Computed values

## Na2BaRuF8 (#10)
r2SCAN meta-GGA results
calculated minimum direct band gap: 0.88 eV

## Cs2In2(Te4O10)(TeO3)2 (#2)
HSE06 hybrid DFT results
calculated minimum direct band gap: 4.42 eV
calculated fundamental gap including spin–orbit effects: 4.34 eV
calculated smallest direct gap including spin–orbit coupling (SOC): 4.39 eV

## PdRuF6 (#163)
HSE06 hybrid DFT results
calculated minimum direct band gap: 2.34 eV

## C14H42CdN4O16 (#5)
HSE06 hybrid DFT results
calculated minimum direct band gap: 6.39 eV
calculated fundamental gap including spin–orbit effects: 6.22 eV